{"compound": "interstitial nitrogen near the interface of SiO2 on Si3N4", "system": "1.2 Å into the amorphous SiO2 from interface 1, bonded to 1 N at charge +3, bonded to 3 Si at charge -3", "method": "HISS", "remark": "one site in one model; a metastable level in HSE06; includes a wider rearrangement of the stack; the defect moves or rebonds away from this site; not converged with the cell's size; the same calculation in HSE06 missed its lab check", "ε(-2/-3) − E_VBM, a-Si3N4 [eV]": 2.34}